Calculated properties

With r2SCAN on r2SCAN+rVV10 geometries, we obtain for an isolated slab with 6 metal-atom layers built from bulk ferroelectric Pca21 ZrO2 in the (001) orientation (polar axis c, with 1 × (O added as a peroxide) on each face per 27 Å² cell, faces named by its polarization as cut) (remark: not checked against measurements; the film left that phase as it relaxed, and what it became depends on the search) a difference in vacuum energy level, positively poled face minus negatively poled face of 0.00 eV.

Calculations on a (111)-cut slab of r-phase (R3) HfO2 with 5 cationic layers and vacuum on both sides (hkl with respect to a = 5.1 Å, b = 5.1 Å, c = 5.1 Å, both surfaces with 4 adsorbed H2O per 44 Å² supercell, surfaces named by the as-cut polarization direction) with r2SCAN on r2SCAN+rVV10 geometries (remark: not checked against measurements; the film left that phase as it relaxed, and what it became depends on the search; some molecules are loosely bound and turn easily; sensitive to the arrangement of H) yield a difference in vacuum energy level, positively poled face minus negatively poled face of 0.73 eV.